formula  case  method  remark  activation energy from the adsorbed state [eV]  ETS relative to the separated reactants [eV]  reverse activation energy relative to the adsorbed products [eV]  overall kinetic barrier (largest E_later − E_earlier over all pairs of states, counting desorption) [eV]
α-cristobalite SiO2(101) with a single-silanol density of 4.9 nm⁻²  reaction Ge-O-H* + Sn(NMe2)4 → Ge-O-Sn(NMe2)3* + HNMe2 (next cycle's ligand exchange; following O-H* + GeCl4 → O-GeCl3* + HCl and then O-GeCl3* + H2O → O-GeCl2(OH)* + HCl and then O-GeCl2(OH)* + H2O → O-GeCl(OH)2* + HCl and then O-GeCl(OH)2* + H2O → O-Ge(OH)3* + HCl; the grafted Ge is bonded to one O of the surface), slab area 1.63 nm² per cell  RPBE//r2SCAN+rVV10  r2SCAN+rVV10 missed its lab check on barriers; a lower path may exist  0.47  0.50  0.63  0.50